Within r2SCAN+rVV10, Al4Mn2Sc (I4/mmm) is found to have a net magnetization of 0.63 μB/atom.
Within r2SCAN, Sc6TiZr (Pmm2) is found to have a net magnetization of 0.38 μB/atom.
Within r2SCAN, Fe3Si (Fm-3m) (-3% uniaxial strain along [111]) is found to have a net magnetization of 1.60 μB/atom. Measurements on unstrained Fe3Si (D0_3 (AlFe3 type), Fm-3m) find a saturation moment per atom of 1.21 μB (6.5 K).
Within vdW-DF2, Co4Ni3Ir (P2/m) is found to have a net magnetization of 1.09 μB/atom.